First-principles data

We ran r2SCAN on orthorhombic Au5Cu (space group Cmmm) and found that its DOS within ~0.2 eV of E_F is 0.257 states/eV per atom.

When rhombohedral ZnCaGe2 (space group R-3m) is calculated with PBEsol, the DOS within ~0.2 eV of E_F is 0.483 states/eV per atom, the direction-averaged ω_p is 5.473 eV, the basal-plane Drude plasma energy ħω_p is 6.223 eV, the free-carrier plasma energy in the c direction is 3.524 eV, the orientation-averaged ρλ product is 12.37 10⁻¹⁶ Ω m² and the ρλ perpendicular to the c-axis is 9.799 10⁻¹⁶ Ω m².

When CsCl-type InLa (space group Pm-3m) is calculated with BEEF-vdW, the DOS within ~0.2 eV of E_F is 0.626 states/eV per atom, the Fermi-surface average of v_F is 3.524 10⁵ m/s, the direction-averaged ω_p is 3.048 eV and the orientation-averaged ρλ product is 29.14 10⁻¹⁶ Ω m².

We ran HSE12 on Rh3Zn (space group P4/mmm) (on the lattice of Cu3Zn) and found that its DOS within ~0.2 eV of E_F is 0.460 states/eV per atom and its Fermi-surface average of v_F is 6.135 10⁵ m/s.

When orthorhombic NbV3N4 (space group Pmm2) is calculated with AM05, the DOS within ~0.2 eV of E_F is 0.163 states/eV per atom.

When monoclinic GaSc4PS2 (space group P2/m) is calculated with HSE06, the DOS within ~0.2 eV of E_F is 0.192 states/eV per atom.

We ran AM05 on rhombohedral Zn4AgAu3 (space group R-3m) (at 20 GPa) and found that its DOS within ~0.2 eV of E_F is 0.217 states/eV per atom.

We ran HSE06 on Pd5SnAs (space group P4/mmm) and found that its DOS within ~0.2 eV of E_F is 0.380 states/eV per atom.

When hexagonal Cu2Ni3La (space group P6/mmm) is calculated with MS-B86bl, the DOS within ~0.2 eV of E_F is 0.597 states/eV per atom.

When hexagonal Al3Pd2Y (space group P6/mmm) (ε_biax = +3% in the (10-10) plane, all other strains zero) is calculated with HISS, the DOS within ~0.2 eV of E_F is 0.353 states/eV per atom, the strain energy is 27.48 meV per atom and the average in-plane stress (tensile positive) is 7.836 GPa.

We ran HSE06 on Mn2B2Si (space group Cmmm) and found that its DOS within ~0.2 eV of E_F is 0.184 states/eV per atom.

When orthorhombic W5Nb3 (space group Cmmm) is calculated with PBEsol, the DOS within ~0.2 eV of E_F is 0.456 states/eV per atom.

We ran MS-B86bl on tetragonal GaCaN (space group P4/nmm) and found that its DOS within ~0.2 eV of E_F is 0.146 states/eV per atom.

When B2 AlIr (space group Pm-3m) (-2.25% [001] uniaxial strain) is calculated with LDA, the DOS within ~0.2 eV of E_F is 0.367 states/eV per atom, the Fermi-surface average of v_F is 3.179 10⁵ m/s, the strain energy is 6.471 meV per atom and the uniaxial stress (+ tensile, − compressive) is -7.148 GPa.

We ran LDA on BaAg5 (space group P6/mmm) and found that its DOS within ~0.2 eV of E_F is 0.479 states/eV per atom.

We ran PBEsol on tetragonal ZrYP2 (space group P4/mmm) and found that its DOS within ~0.2 eV of E_F is 0.336 states/eV per atom, its Fermi-surface average of v_F is 7.292 10⁵ m/s, its modulus of rigidity (Hill average) is 74.27 GPa, its Hill-averaged Young's modulus is 184.1 GPa, its second-order elastic constant C11 is 205.9 GPa and its second-order elastic constant C12 is 113.6 GPa.